4H-CSi, defect pair of a Cl substitutional on C and a vanadium substitutional on Si, 4H polytype, charge +2, spin 1, on the quasi-cubic site of C and the quasi-cubic site of Si, about C3v symmetry, nucleus: C with 4 Si at 1.93 to 1.96 Å and 1 V at 2.41 Å, 2.41 Å from the atom with the most spin; HSE06 hybrid DFT; principal ¹³C hyperfine value (smallest in size) -3.16 MHz; principal ¹³C hyperfine value (middle in size) -3.64 MHz; principal ¹³C hyperfine value (largest in size) -3.64 MHz; core-polarization part of the isotropic ¹³C hyperfine coupling -0.88 MHz